Ge5Si7C4 (space group Pm), at 10 GPa by DFT (r2SCAN) => unit-cell parameter a 6.952 Å, length of lattice vector b 3.406 Å, unit-cell parameter c 10.36 Å, crystal density 4.363 g/cc, ⟨dNN⟩ 2.032 Å, shortest Si nearest-neighbour distance 1.865 Å
Ca2BiTaO6 (space group Amm2) by DFT (r2SCAN) => ΔHf -2.64 eV atom⁻¹